At the DFT-PBE level, a (001)-oriented ordered Sn0.5Ge0.5O2 surface in I41/a (8.0 Å thick layer) (remark: doubtful: it includes the strain energy of another functional's geometry) shows a surface energy of 0.46 J/m2.
At the revPBE level, a (100)-oriented IrCoGeSi surface in P21 (14.1 Å thick layer) (remark: doubtful: it includes the strain energy of another functional's geometry) shows a surface energy of 1.15 J/m2.
At the rev-vdW-DF2 level, a (110)-oriented ScTaB2 surface in Pmn21 (8.4 Å thick layer) (remark: doubtful: it includes the strain energy of another functional's geometry) shows a surface energy of 2.92 J/m2.
At the DFT-PBEsol level, a (100)-oriented ordered CoGe0.4Si0.6 surface in C2/m (6.0 Å thick layer) shows a mean distance to the nearest neighbour of 2.301 Å, a distance between the film's outermost nuclei of 4.931 Å and a shortest distance between two atoms of 2.172 Å.